Computed values

CH2C(C)C(C)CH2O* → CH2C(C)C(C)CH2* + O* on Ru(0001) was studied in optB88-vdW//rev-vdW-DF2 (remark: not checked against measurements), where its surface reaction energy ΔE, each adsorbate in its own cell equals -1.19 eV. The reaction Mo(CO)6 → Mo(CO)5* + CO at a full inhibitor layer of butanoic acid (bound by nPrCOOH + NH2* → C4H7O2* + NH3; 4.3 per nm²), less one molecule per cell, on non-crystalline Si3N4 with 4.3 surface NH2 and 4.3 surface NH per square nanometer (supercell area of 1.16 nm²) was studied in optB88-vdW//r²SCAN+rVV10 (remark: not checked against measurements; its edge-sharing tetrahedra may be unusually reactive; one patch of a glass that a learned potential made; the separated products may be too high; the slab has a lower form), where its reaction energy from the separated reactants to the separated products equals 0.82 eV. Within r²SCAN+rVV10//rev-vdW-DF2, the reaction Mo(CH2CHCH2)(Cp)* → Mo(Cp)* + CH2CHCH2* on Mo(110) (remark: this method puts whole depositions too far uphill) is found to have a surface reaction energy ΔE, each adsorbate in its own cell of -0.24 eV. C6H6* + O* → cyclo[CCHCHCHCHCH]* + OH* on the Rh(211) surface was studied in r²SCAN+rVV10//rev-vdW-DF2 (remark: not checked against measurements; the slab's lower magnetic state isn't used), where its surface reaction energy ΔE, each adsorbate in its own cell equals -0.08 eV. Within r²SCAN+rVV10//rev-vdW-DF2, the reaction SiHCl2* → SiHCl* + Cl* on Si-terminated ZrSi2(021) (axes c < a < b) (remark: not checked against measurements) is found to have a surface reaction energy ΔE, each adsorbate in its own cell of -0.68 eV. BH3* → BH2* + H* on Ir(111) precovered with 13.6 F/nm² (A = 1.03 nm²) was studied in optB88-vdW//rev-vdW-DF2 (remark: not checked against measurements), where its surface reaction energy ΔE, each adsorbate in its own cell equals -0.83 eV. The reaction MoO2Cl2 → MoO2Cl* + Cl* at a full inhibitor layer of (dimethylamino)trimethylsilane (bound by SiMe3(NMe2) → SiC3H9* + C2H6N*; 1.3 per nm²), less one molecule per cell, on bare TiSi2(001) in the C54 phase (supercell area of 1.57 nm²) was studied in r²SCAN+rVV10 (remark: not checked against measurements; the slab has a lower form), where its ΔE_r for forming the adsorbed products from the non-interacting reactants equals -5.14 eV. Within HSE06-D3(BJ)//r²SCAN+rVV10, the reaction OH* + BuSH → SBu* + H2O (BuSH = butanethiol) on α-cristobalite SiO2(101) surface with a single-silanol density of 4.9 nm⁻² (supercell area of 1.63 nm²) (remark: not checked against measurements; the gaseous product is hardly bound there) is found to have a ΔE_r for forming the adsorbed products from the non-interacting reactants of 0.34 eV. The reaction H(g) + H* → H2(g) (abstraction by a radical) at a surface Si atom at a step's edge on hydrogen-terminated 4H-SiC (000-1) with bilayer-height steps (surface supercell of 2.62 nm²) was studied in rev-vdW-DF2//r²SCAN+rVV10 (remark: not checked against measurements), where its reaction energy from separated reactants to separated products equals -0.89 eV. Within rev-vdW-DF2, the reaction SiH2Cl2* → SiHCl2* + H* on Si-terminated Mo3Si(110) (remark: not checked against measurements) is found to have a surface reaction energy ΔE, each adsorbate in its own cell of 0.22 eV. the fragmentation SiCl2SiCl3(a) → SiCl3(a) + SiCl2(a) on (210)-oriented TiSi with silicon termination (axis convention b < c < a) was studied in RPBE//rev-vdW-DF2 (remark: not checked against measurements), where its surface reaction energy ΔE, each adsorbate in its own cell equals -0.27 eV. Within rev-vdW-DF2//r²SCAN+rVV10, the reaction O-H* + (O)2AlEt* → (O)3Al* + C2H6 (later ligand exchange; following O-H* + AlEt3 → O-AlEt2* + C2H6 and then O-H* + O-AlEt2* → (O)2AlEt* + C2H6; the grafted Al is bonded to one Al, two O and one OH of the surface) on hydroxylated α-Al2O3(0001), with 15.3 bridging OH per nm² (1.37 nm² cell) (remark: not checked against measurements) is found to have a reaction energy with products at infinite separation of 1.64 eV and a reaction energy to separated products at the most favourable site found of 1.31 eV. The reaction In (second layer) + Si (top layer) → In (top layer) + Si (second layer) (direct exchange between the top two layers; the two bonded atoms swap places directly, with no adatom or vacancy to help) on clean Si(001)-2×1, strained by −1.5% in its plane (2.29 nm² cell) was studied in rev-vdW-DF2//r²SCAN+rVV10 (remark: not checked against measurements; its electronic state is in doubt; the surface rearranged as it relaxed), where its reaction energy (negative = exothermic) equals -0.78 eV. Within optB88-vdW//rev-vdW-DF2, AlH3Cl* → AlH2Cl* + H* on Cu(111) (remark: this method puts whole depositions too far uphill) is found to have a surface reaction energy ΔE, each adsorbate in its own cell of -0.04 eV. Within r²SCAN+rVV10//rev-vdW-DF2, the reaction Co(EtCp)* → Co* + (EtCp)* on Co(0001) (remark: this method puts whole depositions too far uphill) is found to have a surface reaction energy ΔE, each adsorbate in its own cell of 0.21 eV. the reaction MoO(NH3)Cl2* → MoOCl2* + NH3* on Mo/N-terminated β-Mo2N(001) was studied in RPBE//rev-vdW-DF2 (remark: this method puts whole depositions too far uphill; the program warned about an electronic state), where its surface reaction energy ΔE, each adsorbate in its own cell equals 0.08 eV. Within rev-vdW-DF2, the reaction Ni(CO)2* → Ni(CO)* + CO* on Al/Ni-terminated NiAl(110) (remark: this method puts whole depositions too far uphill) is found to have a surface reaction energy ΔE, each adsorbate in its own cell of 0.39 eV. Within RPBE//r²SCAN+rVV10, the etch step (*Si)2SiF2 + F(g) → (*Si)SiF3 + *Si• (F• breaking the Si-Si back bond; once the site has reacted with 1 HF) on (2×1) Si(100) with H on every dimer atom, one each (cell area 1.18 nm²) (remark: not checked against measurements; the path was followed in a higher electronic state) is found to have a reaction energy from the separated reactants to the product of -3.67 eV. the HBr(a) → Br(a) + H(a) dissociation step on the Al/Sc-terminated Al3Sc(111) facet was studied in optB88-vdW//rev-vdW-DF2 (remark: not checked against measurements), where its surface reaction energy ΔE, each adsorbate in its own cell equals -1.93 eV. Within rev-vdW-DF2 on r²SCAN+rVV10 geometries, the reaction Si-H + H2O → Si-OH + H2 of one molecule with one Si-H bond in amorphous hydrogenated silicon carbonitride (a-SiCN:H) containing 39 at.% hydrogen (Si36N22C28H54 model) (at one 1.48 Å bond picked for a low product, with the attacked Si bonded to 2 H, 1 N and 1 C, and the leaving H to 1 Si) (remark: the same calculation in r2SCAN+rVV10 missed its lab check on reaction energies; the glass is a bond-switching model) is found to have a final-state energy relative to the free reactant molecule and pristine glass (by-product in the gas phase, negative if exoergic) of -1.19 eV. the reaction Ti(cyclo[CCHCHCHCH])Cl3* → TiCl3* + cyclo[CCHCHCHCH]* on Al-terminated Al3Ti(110) was studied in optB88-vdW//rev-vdW-DF2 (remark: this method puts whole depositions too far uphill), where its surface reaction energy ΔE, each adsorbate in its own cell equals 0.61 eV. Within RPBE//r²SCAN+rVV10, the reaction Hf(NEtMe)4 → Hf(NEtMe)3* + NEtMe* (Hf(NEtMe)4 = tetrakis(ethylmethylamido)hafnium) on bare W(110) slab (supercell area of 1.13 nm²) (remark: not checked against measurements) is found to have a ΔE_rxn (separated reactants → adsorbed products, surface annealed) of 0.39 eV. Within optB88-vdW//rev-vdW-DF2, CH3CCHC* dissociation to CH2CCHC* + H* on the CoSi(100) surface exposing both Co and Si (remark: not checked against measurements) is found to have a surface reaction energy ΔE, each adsorbate in its own cell of 0.50 eV. cleavage of hydrogen from surface-bound CH2CHC, with CHCHC and H both staying adsorbed, on tetragonal MoSi2(112) terminated by silicon was studied in RPBE//rev-vdW-DF2 (remark: not checked against measurements), where its surface reaction energy ΔE, each adsorbate in its own cell equals 0.05 eV. the reaction Si3H8* → SiH3SiH2SiH2* + H* on Ni/Si-terminated NiSi(111) precovered with 2.6 Si per nm² (1.16 nm² cell) was studied in optB88-vdW//rev-vdW-DF2 (remark: not checked against measurements), where its surface reaction energy ΔE, each adsorbate in its own cell equals -0.76 eV.